Simulation summary

ZrO2 in the monoclinic P21/c phase, Y substituting on 3.12% of cation sites and F on 1.56% of anion sites, stress-free, one quasi-random Zr31YO63F cell; DFT-HSE06 (remark: not checked against measurements); average high-frequency dielectric constant ε_∞ 4.46
La-doped, O-deficient tetragonal Hf0.5Zr0.5O2 (P42/nmc) with La on 6.25% of cation sites and compensating vacancies on 1.56% of O sites, clamped to the polar phase's (111) plane at +3% biaxial strain, in its own lowest orientation, one quasi-random Hf15Zr15La2O63 cell; r2SCAN+rVV10 (remark: not checked against measurements; the tetragonal cell is distorted, and is tetragonal only on average); average high-frequency dielectric constant ε_∞ 4.84
tetragonal ZrO2 (P42/nmc) with Ce on 12.5% of cation sites in a layer-by-layer filling of adjacent cation planes normal to the polar phase's c axis, stress-free, Zr28Ce4O64 cell; DFT-r2SCAN (remark: not checked against measurements); average high-frequency dielectric constant ε_∞ 5.33
Si/Ti co-doped tetragonal ZrO2 (P42/nmc) with 6.25% Si and 6.25% Ti on the cation sites, stress-free, one quasi-random Zr28Si2Ti2O64 cell; DFT-r2SCAN (remark: not checked against measurements; the tetragonal cell is distorted, and is tetragonal only on average; the cell is held, and may deform if free); average high-frequency dielectric constant ε_∞ 5.03
tetragonal (P42/nmc) ZrO2 with Zn on 3.12% of the cation sites and compensating vacancies on 1.56% of the O sites, stress-free, one quasi-random Zr31ZnO63 cell; DFT (LDA) (remark: not checked against measurements); average high-frequency dielectric constant ε_∞ 5.54
Gd/Nb co-doped tetragonal HfO2 (P42/nmc) with 6.25% Gd and 6.25% Nb on the cation sites, stress-free, one quasi-random Hf28Gd2Nb2O64 cell; DFT-r2SCAN (remark: not checked against measurements; the tetragonal cell is distorted, and is tetragonal only on average); average high-frequency dielectric constant ε_∞ 4.78
Zn-doped, O-deficient tetragonal ZrO2 (P42/nmc) with Zn on 6.25% of cation sites and compensating vacancies on 3.12% of O sites, stress-free, one quasi-random Zr30Zn2O62 cell; DFT-HSE06 (remark: not checked against measurements); average high-frequency dielectric constant ε_∞ 4.63
P21/c Hf0.5Zr0.5O2 co-doped with 3.12% La and 3.12% Gd on the cation sublattice, charge-compensated by vacancies on 1.56% of O sites, stress-free, one quasi-random Hf15Zr15LaGdO63 cell; DFT-r2SCAN (remark: not checked against measurements); average high-frequency dielectric constant ε_∞ 4.66